triclinic CaHfSe3 (P-1)
functional: PET-MAD-S 1.6 (machine-learned potential)
remark: without LO-TO splitting
highest zone-center phonon: 226 cm-1

WNi4 (I4/m)
functional: CHGNet 0.3.0 (machine-learned potential)
remark: without LO-TO splitting
highest zone-center phonon: 213 cm-1